| crystal | space group | system | theory | remark | k<sub>L</sub> (T = 300 K, boundary scattering length 20 nm) [W/(m·K)] | k<sub>L</sub> (T = 300 K, boundary scattering length 100 nm) [W/(m·K)] | k<sub>L</sub> (T = 300 K, boundary scattering length 1000 nm) [W/(m·K)] |
|---|---|---|---|---|---|---|---|
| 3C-CSi | F-43m | cobalt at the silicon position (CoSi), neutral, 1 unpaired electron, 1e20 defects/cm³ | r2SCAN + T-matrix and Boltzmann transport | this method missed its lab check; leaves out scattering by the defect's spin or reorientation; rough, as its spin state depends on the k-points; rough, as a distortion around the defect is nearly unstable | 27.6 | 53.8 | 72.0 |